Computed values

reaction TiBr4* + SiH3* → TiBr3* + SiH3Br* on Si-terminated TiSi(210) (axes b < c < a) | harmonic transition-state theory on r2SCAN+rVV10//rev-vdW-DF2 (remark: the same calculation in rev-vdW-DF2 missed its lab check on barriers) | log10 k$_b$ (s⁻¹ per site, unit coverages) at 300 °C 4.0
reaction of adsorbed TiCl4 with adsorbed AlCl2 to give adsorbed AlCl3 and adsorbed TiCl3 on Al-terminated γ-TiAl(110) | harmonic transition-state theory on RPBE//rev-vdW-DF2 (remark: may include the slab's own magnetism) | log10 k$_b$ (s⁻¹ per site, unit coverages) at 300 °C 9.4
the reaction SiH3Cl* → SiH3* + Cl* on Si-terminated PtSi(011) (axes b < a < c) | harmonic transition-state theory on RPBE//rev-vdW-DF2 | log10 k$_b$ (s⁻¹ per site, unit coverages) at 300 °C -5.9 | log10 γ at 300 °C, γ = reaction probability per gas-surface collision -11.2
H atom transfer from adsorbed CHCHCHCH to the Si-terminated C54-TiSi$_2$(111) surface, leaving CHCHCHC* | harmonic transition-state theory on rev-vdW-DF2 (remark: this method missed its lab check on barriers; the surface itself rearranges) | log10 k$_b$ (s⁻¹ per site, unit coverages) at 300 °C 6.3
SiClI(ads) → SiCl(ads) + I(ads) on Si-terminated TaSi$_2$(10-12) | harmonic transition-state theory on optB88-vdW//rev-vdW-DF2 (remark: the same calculation in rev-vdW-DF2 missed its lab check on barriers; the surface itself rearranges) | log10 k$_b$ (s⁻¹ per site, unit coverages) at 300 °C 4.9
surface reaction Mo(HCl)(NH$_2$)Cl(ads) → Mo(NH$_2$)Cl(ads) + HCl(ads) on Mo/N-terminated β-Mo$_2$N(001) | harmonic transition-state theory on r2SCAN+rVV10//rev-vdW-DF2 (remark: the same calculation in rev-vdW-DF2 missed its lab check on barriers; the program warned about an electronic state; only an estimate, as no saddle converged) | log10 k$_b$ (s⁻¹ per site, unit coverages) at 300 °C 11.3
scission of surface-bound MoO(OH)I$_2$ into surface-bound MoOI$_2$ and OH on Mo(111) | harmonic transition-state theory on RPBE//rev-vdW-DF2 (remark: a bond is so stretched that an adsorbate may be little more than its pieces; the barrier may be far too high, as the path may not begin at the reactant's lowest pose; only an estimate, as no saddle converged) | log10 k$_b$ (s⁻¹ per site, unit coverages) at 300 °C 4.8
dissociation of adsorbed SiH$_2$OC(CH$_3$)(CHC(CH$_3$)(O)) into acac* and SiH$_2$* on Ru(10-11), acac: acetylacetonate | harmonic transition-state theory on optB88-vdW//rev-vdW-DF2 (remark: the same calculation in rev-vdW-DF2 missed its lab check on barriers; the barrier may be too low, as DFT didn't follow the whole path; a reactant or product has no intact minimum) | log10 k$_b$ (s⁻¹ per site, unit coverages) at 300 °C 7.0
reaction hfac* + HI* → Hhfac* + I* on Rh(111), Hhfac: hexafluoroacetylacetone (enol), hfac: hexafluoroacetylacetonate | harmonic transition-state theory on RPBE//rev-vdW-DF2 | log10 k$_b$ (s⁻¹ per site, unit coverages) at 300 °C -2.2
Al(C$_2$H$_5$)$_3$I + ScI$_2$ → Al(C$_2$H$_5$)$_2$I + Sc(C$_2$H$_5$)I$_2$ reaction with all species adsorbed on Al/Sc-terminated Al$_3$Sc(111) | harmonic transition-state theory on rev-vdW-DF2 (remark: this method missed its lab check on barriers; an adsorbate has partly split; the saddle is only one stage's, and another may be higher; DFT didn't follow the whole path) | log10 k$_b$ (s⁻¹ per site, unit coverages) at 300 °C 1.6
the reaction SiCl3CH3* → SiCl2CH3* + Cl* on Cu(111) | harmonic transition-state theory on RPBE//rev-vdW-DF2 | log10 k$_b$ (s⁻¹ per site, unit coverages) at 300 °C 1.1 | log10 γ at 300 °C, γ = reaction probability per gas-surface collision -18.6
reaction AlH2(Me-amd)* → AlH(Me-amd)* + H* on Al/Co-terminated CoAl(110), Me-amd: N,N'-dimethylacetamidinate | harmonic transition-state theory on rev-vdW-DF2 (remark: this method missed its lab check on barriers) | log10 k$_b$ (s⁻¹ per site, unit coverages) at 300 °C 11.9 | log10 γ at 300 °C, γ = reaction probability per gas-surface collision 0.0
splitting of Al(C$_2$H$_5$)$_3$F* into Al(C$_2$H$_5$)$_2$F* + C$_2$H$_5$* on the mixed aluminum/iridium-terminated IrAl(110) surface | harmonic transition-state theory on RPBE//rev-vdW-DF2 | log10 k$_b$ (s⁻¹ per site, unit coverages) at 300 °C 1.8
fragmentation of adsorbed Ru(PF$_3$)$_3$ into Ru(PF$_3$)$_2$ and PF$_3$ adspecies on Al-terminated RuAl(100) | harmonic transition-state theory on r2SCAN+rVV10//rev-vdW-DF2 (remark: the same calculation in rev-vdW-DF2 missed its lab check on barriers; an adsorbate has partly split; the barrier may be too low, as DFT didn't follow the whole path) | log10 k$_b$ (s⁻¹ per site, unit coverages) at 300 °C 2.5
H atom transfer from adsorbed SiHBr$_3$ to the Si-terminated (112) surface of tetragonal MoSi$_2$, leaving SiBr$_3$* | harmonic transition-state theory on RPBE//rev-vdW-DF2 | log10 k$_b$ (s⁻¹ per site, unit coverages) at 300 °C -3.0 | log10 γ at 300 °C, γ = reaction probability per gas-surface collision -11.3
reaction of adsorbed NH$_2$ with adsorbed O to give adsorbed NH and OH on silicon-terminated IrSi(011) (lattice constants b < a < c) | harmonic transition-state theory on rev-vdW-DF2 (remark: this method missed its lab check on barriers) | log10 k$_b$ (s⁻¹ per site, unit coverages) at 300 °C 12.5
the reaction NH3* + O* → NH2* + OH* on Ni(111) | harmonic transition-state theory on rev-vdW-DF2 (remark: this method missed its lab check on barriers) | log10 k$_b$ (s⁻¹ per site, unit coverages) at 300 °C 7.3
reaction AlH(acac)* → Al(acac)* + H* on Co(0001), acac: acetylacetonate | harmonic transition-state theory on r2SCAN+rVV10//rev-vdW-DF2 (remark: the same calculation in rev-vdW-DF2 missed its lab check on barriers) | log10 k$_b$ (s⁻¹ per site, unit coverages) at 300 °C 11.8
HCl* + O* → OH* + Cl* step on the Al-terminated (110) facet of Al$_3$Ti | harmonic transition-state theory on optB88-vdW//rev-vdW-DF2 (remark: the same calculation in rev-vdW-DF2 missed its lab check on barriers; no saddle was found on the path) | log10 k$_b$ (s⁻¹ per site, unit coverages) at 300 °C 10.3
dissociation of adsorbed AlH(CH$_3$)$_2$ into adsorbed AlH(CH$_3$) and CH$_3$ on Cu-precovered, Al-terminated θ-CuAl$_2$(001) (21.9 Cu/nm²), cell cross-section 1.46 nm^2 | harmonic transition-state theory on RPBE//rev-vdW-DF2 (remark: the surface itself rearranges; a bond is so stretched that an adsorbate may be little more than its pieces; the layer rearranges into a lower form than its reference; an adsorbed state may be short-lived; the layer has a lower arrangement that the search missed; counts from the reactant's rearranged layer; the top may be too high, as its layer is in a higher form than the reactant's; the layer is metastable) | log10 k$_b$ (s⁻¹ per site, unit coverages) at 300 °C 10.9
reaction CNH2* → NH2* + C* on Si-terminated HfSi(210) (axes b < c < a) | harmonic transition-state theory on r2SCAN+rVV10//rev-vdW-DF2 (remark: the same calculation in rev-vdW-DF2 missed its lab check on barriers; the surface itself rearranges; a lower minimum than the products' lies just after the saddle) | log10 k$_b$ (s⁻¹ per site, unit coverages) at 300 °C 3.6
the reaction CH3OH* + F* → CH3O* + HF* on Ir(111) | harmonic transition-state theory on rev-vdW-DF2 (remark: this method missed its lab check on barriers) | log10 k$_b$ (s⁻¹ per site, unit coverages) at 300 °C 12.7
CH$_3$NH$_2$(ads) → CH$_3$NH(ads) + H(ads) on Al-terminated Al$_3$Ta(110) | harmonic transition-state theory on rev-vdW-DF2 (remark: this method missed its lab check on barriers; a lower minimum than the products' lies just after the saddle) | log10 k$_b$ (s⁻¹ per site, unit coverages) at 300 °C 2.2
Langmuir–Hinshelwood step H* + Rh(CH$_3$CH(CH$_2$)CH$_3$)F$_5$* → CH$_3$CH(CH$_3$)CH$_3$* + RhF$_5$* on RhAl(110) (Al/Rh-terminated) | harmonic transition-state theory on optB88-vdW//rev-vdW-DF2 (remark: the same calculation in rev-vdW-DF2 missed its lab check on barriers; only an estimate, as no saddle converged; a reactant or product has no intact minimum) | log10 k$_b$ (s⁻¹ per site, unit coverages) at 300 °C -14.5
*CNH → *CN + *H on the Si/Ti-terminated Ti$_5$Si$_3$(0001) facet | harmonic transition-state theory on RPBE//rev-vdW-DF2 (remark: the program warned about an electronic state; its magnetic state may differ from rev-vdW-DF2's) | log10 k$_b$ (s⁻¹ per site, unit coverages) at 300 °C -3.7
elementary reaction CH$_3$NH* → CH$_3$* + NH* on the Sc–Si termination of ScSi(010) (indices for a cell with c < a < b) | harmonic transition-state theory on optB88-vdW//rev-vdW-DF2 (remark: the same calculation in rev-vdW-DF2 missed its lab check on barriers; the program warned about an electronic state) | log10 k$_b$ (s⁻¹ per site, unit coverages) at 300 °C -2.9
reaction Co(tmeda)Cl* → CoCl* + tmeda* on Co/Si-terminated CoSi(100) precovered with 15.4 Si per nm², 1.56 nm² cell, tmeda: tetramethylethylenediamine | harmonic transition-state theory on optB88-vdW//rev-vdW-DF2 (remark: the same calculation in rev-vdW-DF2 missed its lab check on clean surfaces' barriers; the surface itself rearranges; the layer rearranges into a higher form than its reference, and a lower one may exist; an adsorbed state may be short-lived; the saddle has no imaginary mode on a rigid slab; the layer is metastable; a lower path, on which other bonds change too, may exist; DFT didn't follow the whole path; the saddle is mainly another motion than the bond's breaking) | log10 k$_b$ (s⁻¹ per site, unit coverages) at 300 °C 5.2
SiCl$_2$I$_2$(ads) → SiCl$_2$I(ads) + I(ads) on Si-terminated NiSi$_2$(111) | harmonic transition-state theory on RPBE//rev-vdW-DF2 | log10 k$_b$ (s⁻¹ per site, unit coverages) at 300 °C -2.0 | log10 γ at 300 °C, γ = reaction probability per gas-surface collision -13.0
SiH$_3$SiH$_2$SiH$_2$* → SiH$_3$SiH$_2$* + SiH$_2$* step on the Ni-terminated (100) facet of δ-Ni$_2$Si, indexed with b < a < c | harmonic transition-state theory on r2SCAN+rVV10//rev-vdW-DF2 (remark: the same calculation in rev-vdW-DF2 missed its lab check on barriers; a bond is so stretched that an adsorbate may be little more than its pieces; only an estimate, as no saddle converged) | log10 k$_b$ (s⁻¹ per site, unit coverages) at 300 °C 5.0
the reaction Ti(CH3CH(CH3)O)3N* → Ti(CH3CH(CH3)O)3* + N* on N/Ti-terminated TiN(100) | harmonic transition-state theory on r2SCAN+rVV10//rev-vdW-DF2 (remark: the same calculation in rev-vdW-DF2 missed its lab check on barriers; the saddle has no imaginary mode on a rigid slab; a lower minimum than the products' lies just after the saddle) | log10 k$_b$ (s⁻¹ per site, unit coverages) at 300 °C 11.9
reaction Co(tmeda)Cl2* → Co(CH3N(CH3)CH2CHN(CH3)CH3)Cl2* + H* on Si-terminated CoSi2(111), tmeda: tetramethylethylenediamine | harmonic transition-state theory on RPBE//rev-vdW-DF2 (remark: a bond is so stretched that an adsorbate may be little more than its pieces; the path may rise further; the barrier may be too low, as DFT didn't follow the whole path; only an estimate, as no saddle converged) | log10 k$_b$ (s⁻¹ per site, unit coverages) at 300 °C -5.3
the reaction Al(CH3)Br* → Al(CH3)* + Br* on W(110) | harmonic transition-state theory on rev-vdW-DF2 (remark: this method missed its lab check on barriers) | log10 k$_b$ (s⁻¹ per site, unit coverages) at 300 °C 9.1